Crystal; Case; Theory; Remark; Result
non-crystalline InGaZnO₄ formed by cooling at 270 kelvin per picosecond; "Zn atom (neighbours O at 1.92, 1.97 and 1.98 Å; nearest metal Zn at 2.82 Å; 2.09 Å from the defect) at an O vacancy (charge +1; the missing O was bonded to 1 In, 1 Ga and 2 Zn; nearest metals Ga at 1.6 Å, Zn at 2.1 Å, In at 2.3 Å, Zn at 2.7 Å and Ga at 3.4 Å)"; r²SCAN; "not checked against measurements; a learned potential made the glass; the structure isn't a minimum in HSE06; the isotropic part lacks core polarization; this form is never the stable one in HSE06"; "isotropic ⁶⁷Zn hyperfine coupling 101 MHz; principal ⁶⁷Zn hyperfine value (smallest in size) 92.0 MHz; principal ⁶⁷Zn hyperfine value (middle in size) 95.0 MHz; principal ⁶⁷Zn hyperfine value (largest in size) 115 MHz"
amorphous In-Ga-Zn oxide (In:Ga:Zn = 1:3:6); "Zn atom (neighbours O at 1.88, 1.96, 2.03 and 2.06 Å; nearest metal Zn at 2.80 Å; 2.29 Å from the defect) at an O vacancy (charge +1; the missing O was bonded to 1 Ga and 3 Zn; nearest metals Zn at 1.8 Å, Zn at 2.1 Å, Zn at 2.3 Å, Ga at 2.7 Å and Zn at 2.9 Å)"; LAK on r²SCAN geometries; "not checked against measurements; a learned potential made the glass; the isotropic part lacks core polarization; this form is never the stable one in HSE06"; "isotropic ⁶⁷Zn hyperfine coupling -6.6 MHz; principal ⁶⁷Zn hyperfine value (smallest in size) -5.8 MHz; principal ⁶⁷Zn hyperfine value (middle in size) -6.6 MHz; principal ⁶⁷Zn hyperfine value (largest in size) -7.4 MHz"
a-In–Ga–Zn–O with cation ratio In:Ga:Zn = 5:1:6; "Zn atom (neighbours O at 1.93, 1.94, 2.05 and 2.38 Å; nearest metal In at 3.01 Å; 1.83 Å from the defect) at an O vacancy (charge +1; the missing O was bonded to 1 In and 3 Zn; nearest metals Zn at 1.8 Å, In at 2.0 Å, Zn at 2.5 Å, Zn at 2.8 Å and Zn at 3.7 Å)"; HSE06 on r²SCAN geometries; "not checked against measurements; a learned potential made the glass; it may ionize in a larger cell; the isotropic part lacks core polarization; this form is never the stable one in HSE06"; "isotropic ⁶⁷Zn hyperfine coupling 93.0 MHz; principal ⁶⁷Zn hyperfine value (smallest in size) 87.0 MHz; principal ⁶⁷Zn hyperfine value (middle in size) 88.0 MHz; principal ⁶⁷Zn hyperfine value (largest in size) 106 MHz"
amorphous In-Ga-Zn oxide (In:Ga:Zn = 1:1:4); "Zn atom (neighbours O at 1.94, 1.95 and 1.95 Å; nearest metal Zn at 2.74 Å; 2.08 Å from the defect) at an O vacancy (charge +1; the missing O was bonded to 4 Zn; nearest metals Zn at 2.0 Å, Zn at 2.1 Å, Zn at 2.2 Å, Zn at 3.2 Å and Zn at 3.3 Å)"; HSE06 on r²SCAN geometries; "not checked against measurements; a learned potential made the glass; the isotropic part lacks core polarization; this form is never the stable one in HSE06"; "isotropic ⁶⁷Zn hyperfine coupling 177 MHz; principal ⁶⁷Zn hyperfine value (smallest in size) 167 MHz; principal ⁶⁷Zn hyperfine value (middle in size) 169 MHz; principal ⁶⁷Zn hyperfine value (largest in size) 195 MHz"
a-In–Ga–Zn–O with cation ratio In:Ga:Zn = 1:1:2; "Zn atom (neighbours O at 1.82, 1.91 and 2.13 Å; nearest metal Ga at 2.73 Å; 1.85 Å from the defect) at an O vacancy (charge +1; the missing O was bonded to 1 In and 3 Zn; nearest metals Zn at 1.9 Å, In at 1.9 Å, Zn at 2.3 Å, Zn at 2.5 Å and Zn at 3.5 Å)"; r²SCAN; "not checked against measurements; a learned potential made the glass; the isotropic part lacks core polarization; this form is never the stable one in HSE06"; "isotropic ⁶⁷Zn hyperfine coupling 66.6 MHz; principal ⁶⁷Zn hyperfine value (smallest in size) 53.9 MHz; principal ⁶⁷Zn hyperfine value (middle in size) 62.9 MHz; principal ⁶⁷Zn hyperfine value (largest in size) 83.1 MHz"
amorphous GaZnO_x (Ga/Zn = 1/5); "Zn atom (neighbours O at 1.95, 1.98 and 2.04 Å; H at 1.69 Å; nearest metal Zn at 2.74 Å; 1.69 Å from the defect) at interstitial H (charge 0; as H on metal; nearest metals Zn at 1.7 Å, Zn at 1.7 Å, Ga at 2.9 Å, Zn at 3.0 Å and Zn at 3.1 Å)"; HSE06 on r²SCAN geometries; "a learned potential made the glass; the structure isn't a minimum in HSE06; the isotropic part lacks core polarization; this form is never the stable one in HSE06"; "isotropic ⁶⁷Zn hyperfine coupling 7.2 MHz; principal ⁶⁷Zn hyperfine value (smallest in size) -0.1 MHz; principal ⁶⁷Zn hyperfine value (middle in size) -1.9 MHz; principal ⁶⁷Zn hyperfine value (largest in size) 23.7 MHz"
amorphous InZnO_x (In/Zn = 5/1); "Zn atom (neighbours O at 1.92, 1.93 and 1.95 Å; nearest metal In at 2.92 Å; 2.06 Å from the defect) at an O vacancy (charge +1; the missing O was bonded to 1 In and 2 Zn; nearest metals In at 1.7 Å, Zn at 2.1 Å, Zn at 2.7 Å, In at 3.6 Å and In at 3.6 Å)"; LAK on r²SCAN geometries; "not checked against measurements; a learned potential made the glass; the isotropic part lacks core polarization; this form is never the stable one in HSE06"; "isotropic ⁶⁷Zn hyperfine coupling 22.5 MHz; principal ⁶⁷Zn hyperfine value (smallest in size) 13.1 MHz; principal ⁶⁷Zn hyperfine value (middle in size) 17.3 MHz; principal ⁶⁷Zn hyperfine value (largest in size) 37.0 MHz"
amorphous GaZnO_x (Ga/Zn = 2/1); "Zn atom (neighbours O at 1.89, 1.92, 2.13 and 2.14 Å; H at 1.93 Å; nearest metal Ga at 2.88 Å; 1.93 Å from the defect) at interstitial H (charge 0; as H on metal; nearest metals Zn at 1.8 Å, Zn at 1.9 Å, Zn at 2.8 Å, Zn at 3.1 Å and Ga at 3.3 Å)"; r²SCAN; "a learned potential made the glass; the isotropic part lacks core polarization; this form is never the stable one in HSE06"; "isotropic ⁶⁷Zn hyperfine coupling -40.5 MHz; principal ⁶⁷Zn hyperfine value (smallest in size) -34.1 MHz; principal ⁶⁷Zn hyperfine value (middle in size) -38.7 MHz; principal ⁶⁷Zn hyperfine value (largest in size) -48.7 MHz"
amorphous InZnO_x (In/Zn = 1/1); "Zn atom (neighbours O at 1.95, 1.97, 1.98 and 2.03 Å; H at 1.74 Å; nearest metal Zn at 2.92 Å; 1.74 Å from the defect) at interstitial H (charge 0; as H on metal; nearest metals Zn at 1.7 Å, Zn at 1.8 Å, In at 3.0 Å, In at 3.1 Å and Zn at 3.2 Å)"; HSE06 on r²SCAN geometries; "a learned potential made the glass; the structure isn't a minimum in HSE06; the isotropic part lacks core polarization; this form is never the stable one in HSE06"; "isotropic ⁶⁷Zn hyperfine coupling -64.3 MHz; principal ⁶⁷Zn hyperfine value (smallest in size) -49.8 MHz; principal ⁶⁷Zn hyperfine value (middle in size) -63.3 MHz; principal ⁶⁷Zn hyperfine value (largest in size) -79.9 MHz"
amorphous InZnO_x (In/Zn = 1/5); "Zn atom (neighbours O at 1.95, 1.98, 1.99 and 2.00 Å; nearest metal Zn at 2.77 Å; 3.06 Å from the defect) at interstitial H (charge 0; as H on metal; nearest metals Zn at 1.7 Å, Zn at 1.7 Å, Zn at 2.5 Å, Zn at 2.9 Å and Zn at 3.0 Å)"; r²SCAN; "a learned potential made the glass; the structure isn't a minimum in HSE06; the isotropic part lacks core polarization; this form is never the stable one in HSE06"; "isotropic ⁶⁷Zn hyperfine coupling -6.2 MHz; principal ⁶⁷Zn hyperfine value (smallest in size) -5.5 MHz; principal ⁶⁷Zn hyperfine value (middle in size) -5.8 MHz; principal ⁶⁷Zn hyperfine value (largest in size) -7.3 MHz"
amorphous In-Zn oxide (In:Zn = 1:3); "metal with the most spin at an O vacancy holding two H (charge +1; with a neutral H atom or a hole on O)"; LAK on r²SCAN geometries; "a learned potential made the glass; the isotropic part lacks core polarization; such forms are almost never the stable ones; some sites aren't minima in HSE06; some sites ionize in HSE06"; "isotropic ⁶⁷Zn hyperfine coupling (mean over 4 sites where that is Zn) -30.0 MHz; isotropic ⁶⁷Zn hyperfine coupling (lowest of 4 sites where that is Zn) -58.0 MHz; isotropic ⁶⁷Zn hyperfine coupling (highest of 4 sites where that is Zn) -5.0 MHz; scatter (1σ) of the isotropic ⁶⁷Zn hyperfine coupling (over 4 sites where that is Zn) 29 MHz"
a-In–Ga–Zn–O with cation ratio In:Ga:Zn = 2:1:2; "metal with the most spin at interstitial H (charge 0; with a neutral H atom or a hole on O)"; HSE06 on r²SCAN geometries; "a learned potential made the glass; the isotropic part lacks core polarization; such forms are almost never the stable ones; most sites ionize in HSE06"; "isotropic ⁶⁷Zn hyperfine coupling (mean over 6 sites where that is Zn) -30.0 MHz; isotropic ⁶⁷Zn hyperfine coupling (lowest of 6 sites where that is Zn) -61.0 MHz; isotropic ⁶⁷Zn hyperfine coupling (highest of 6 sites where that is Zn) 4.0 MHz; scatter (1σ) of the isotropic ⁶⁷Zn hyperfine coupling (over 6 sites where that is Zn) 32 MHz"
amorphous GaZnO_x (Ga/Zn = 1/1); "Zn atom (neighbours O at 1.94, 1.98, 2.06 and 2.10 Å; nearest metal Zn at 2.60 Å; 4.74 Å from the defect) at an O vacancy (charge +1; the missing O was bonded to 1 Ga and 2 Zn; nearest metals Ga at 1.8 Å, Zn at 2.1 Å, Zn at 2.2 Å, Ga at 2.9 Å and Ga at 3.3 Å)"; r²SCAN; "not checked against measurements; a learned potential made the glass; the isotropic part lacks core polarization; this form is never the stable one in HSE06"; "isotropic ⁶⁷Zn hyperfine coupling 9.4 MHz; principal ⁶⁷Zn hyperfine value (smallest in size) 8.8 MHz; principal ⁶⁷Zn hyperfine value (middle in size) 9.2 MHz; principal ⁶⁷Zn hyperfine value (largest in size) 10.0 MHz"
amorphous In-Ga-Zn oxide (In:Ga:Zn = 3:1:2); "Zn atom (neighbours O at 1.96, 1.98, 2.02, 2.07 and 2.45 Å; nearest metal Ga at 2.93 Å; 2.88 Å from the defect) at interstitial H (charge 0; as H on metal; nearest metals Zn at 1.7 Å, In at 1.9 Å, In at 2.8 Å, Zn at 2.9 Å and Zn at 3.0 Å)"; r²SCAN; "a learned potential made the glass; the structure isn't a minimum in HSE06; the isotropic part lacks core polarization; this form is never the stable one in HSE06"; "isotropic ⁶⁷Zn hyperfine coupling -11.9 MHz; principal ⁶⁷Zn hyperfine value (smallest in size) -10.9 MHz; principal ⁶⁷Zn hyperfine value (middle in size) -11.7 MHz; principal ⁶⁷Zn hyperfine value (largest in size) -13.3 MHz"
amorphous InZnO_x (In/Zn = 1/2); "Zn atom (neighbours O at 1.90, 1.91 and 2.06 Å; nearest metal Zn at 2.86 Å; 1.9 Å from the defect) at an O vacancy (charge +1; the missing O was bonded to 1 In and 2 Zn; nearest metals Zn at 1.9 Å, In at 2.0 Å, Zn at 2.9 Å, Zn at 3.3 Å and Zn at 3.4 Å)"; LAK on r²SCAN geometries; "not checked against measurements; a learned potential made the glass; it may ionize in a larger cell; the isotropic part lacks core polarization; this form is never the stable one in HSE06"; "isotropic ⁶⁷Zn hyperfine coupling 96.0 MHz; principal ⁶⁷Zn hyperfine value (smallest in size) 87.0 MHz; principal ⁶⁷Zn hyperfine value (middle in size) 93.0 MHz; principal ⁶⁷Zn hyperfine value (largest in size) 108 MHz"
amorphous GaZnO_x (Ga/Zn = 1/2); "Zn atom (neighbours O at 1.92, 2.01 and 2.03 Å; H at 1.61 Å; nearest metal Zn at 2.78 Å; 1.61 Å from the defect) at an O vacancy holding one H (charge 0; as H on metal; the missing O was bonded to 1 Ga and 3 Zn; nearest metals Ga at 2.0 Å, Zn at 2.0 Å, Zn at 2.3 Å, Zn at 2.6 Å and Ga at 3.5 Å)"; HSE06 on r²SCAN geometries; "not checked against measurements; a learned potential made the glass; the isotropic part lacks core polarization; this form is never the stable one in HSE06"; "isotropic ⁶⁷Zn hyperfine coupling 26.3 MHz; principal ⁶⁷Zn hyperfine value (smallest in size) 24.6 MHz; principal ⁶⁷Zn hyperfine value (middle in size) 25.1 MHz; principal ⁶⁷Zn hyperfine value (largest in size) 29.1 MHz"
a-In–Ga–Zn–O with cation ratio In:Ga:Zn = 1:3:2; "Zn atom (neighbours O at 1.89, 1.94 and 1.99 Å; H at 1.68 Å; nearest metal Ga at 3.16 Å; 1.68 Å from the defect) at an O vacancy holding one H (charge 0; as H on metal; the missing O was bonded to 2 Ga and 1 Zn; nearest metals Ga at 1.6 Å, Ga at 1.9 Å, Zn at 2.2 Å, Ga at 3.2 Å and Ga at 3.3 Å)"; LAK on r²SCAN geometries; "not checked against measurements; a learned potential made the glass; the isotropic part lacks core polarization; this form is never the stable one in HSE06"; "isotropic ⁶⁷Zn hyperfine coupling 71.4 MHz; principal ⁶⁷Zn hyperfine value (smallest in size) 64.4 MHz; principal ⁶⁷Zn hyperfine value (middle in size) 66.2 MHz; principal ⁶⁷Zn hyperfine value (largest in size) 83.7 MHz"
a-In–Ga–Zn–O with cation ratio In:Ga:Zn = 4:2:3; "Zn atom (neighbours O at 1.89, 1.92, 2.03 and 2.13 Å; H at 1.80 Å; nearest metal Zn at 2.94 Å; 1.8 Å from the defect) at interstitial H (charge 0; as H on metal; nearest metals Zn at 1.8 Å, In at 2.0 Å, Zn at 3.1 Å, In at 3.1 Å and Zn at 3.1 Å)"; HSE06 on r²SCAN geometries; "a learned potential made the glass; the structure isn't a minimum in HSE06; the isotropic part lacks core polarization; this form is never the stable one in HSE06"; "isotropic ⁶⁷Zn hyperfine coupling -64.8 MHz; principal ⁶⁷Zn hyperfine value (smallest in size) -54.3 MHz; principal ⁶⁷Zn hyperfine value (middle in size) -57.9 MHz; principal ⁶⁷Zn hyperfine value (largest in size) -82.1 MHz"
a-In–Ga–Zn–O with cation ratio In:Ga:Zn = 3:2:1; "Zn atom (neighbours O at 1.92, 2.00, 2.01 and 2.05 Å; nearest metal Ga at 2.99 Å; 2.05 Å from the defect) at an O vacancy holding one H (charge 0; as H on metal; the missing O was bonded to 1 Ga and 3 Zn; nearest metals Zn at 1.7 Å, Ga at 1.8 Å, Zn at 2.0 Å, In at 3.2 Å and Ga at 3.5 Å)"; HSE06 on r²SCAN geometries; "not checked against measurements; a learned potential made the glass; the isotropic part lacks core polarization; this form is never the stable one in HSE06"; "isotropic ⁶⁷Zn hyperfine coupling -7.8 MHz; principal ⁶⁷Zn hyperfine value (smallest in size) -7.0 MHz; principal ⁶⁷Zn hyperfine value (middle in size) -7.5 MHz; principal ⁶⁷Zn hyperfine value (largest in size) -9.0 MHz"
a-In–Ga–Zn–O with cation ratio In:Ga:Zn = 2:1:1; "Zn atom (neighbours O at 1.89, 1.93, 2.03, 2.13 and 2.34 Å; nearest metal Ga at 2.86 Å; 4.34 Å from the defect) at interstitial H (charge 0; as H on metal; nearest metals Ga at 1.9 Å, Zn at 2.6 Å, Ga at 2.7 Å, Ga at 2.8 Å and In at 2.9 Å)"; LAK on r²SCAN geometries; "a learned potential made the glass; the isotropic part lacks core polarization; this form is never the stable one in HSE06"; "isotropic ⁶⁷Zn hyperfine coupling -6.6 MHz; principal ⁶⁷Zn hyperfine value (smallest in size) -5.4 MHz; principal ⁶⁷Zn hyperfine value (middle in size) -6.0 MHz; principal ⁶⁷Zn hyperfine value (largest in size) -8.4 MHz"